First-principles data

[r²SCAN+rVV10] CaBe4CN2 (space group P4/mmm): G-modulus = 104 GPa, Young's modulus = 258 GPa
[DFT (r2SCAN)] MgZrS2 (space group P63/mmc): G-modulus = 70 GPa, Young's modulus = 173 GPa
[r²SCAN+U] CoUO4 (space group Imma): G-modulus = 55 GPa, Young's modulus = 143 GPa
[DFT (r2SCAN)] YIrPtSi2 (space group P4/nmm): G-modulus = 82 GPa, Young's modulus = 213 GPa
[DFT (r2SCAN)] LiTaS2 (space group P21/m): G-modulus = 52.2 GPa, Young's modulus = 129 GPa
[DFT (r2SCAN)] Al2MoO6 (space group P42/mnm): G-modulus = 136 GPa, Young's modulus = 341 GPa
[DFT (PBE)] CaRe2Ru2B4 (space group P-4): G-modulus = 90 GPa, Young's modulus = 238 GPa
[r²SCAN+rVV10] PtSi2As2 (space group P21): G-modulus = 84 GPa, Young's modulus = 206 GPa